First-principles data

[r2SCAN+rVV10] KZrS2F (011) surface (Pnma): E_surf = 0.31 J/m^2
[r2SCAN] LiFe6Ge5 (01-12) surface (R-3m): E_surf = 1.36 J/m^2
[r2SCAN] ZrTi2Ge (010) surface (Cmcm): E_surf = 1.75 J/m^2
[r2SCAN] Y2SeS2 (013) surface (Pnma): E_surf = 0.64 J/m^2
[r2SCAN] Ti2GeN (10-12) surface (P63/mmc): E_surf = 1.84 J/m^2
[r2SCAN] CuCd2GaTe4 (I-42m), (001) surface: E_surf = 0.43 J/m^2
[r2SCAN] Fe2CoAl (Immm), (112) surface: E_surf = 2.26 J/m^2
[LDA] NaCl-type ScS (100) surface: E_surf = 0.71 J/m^2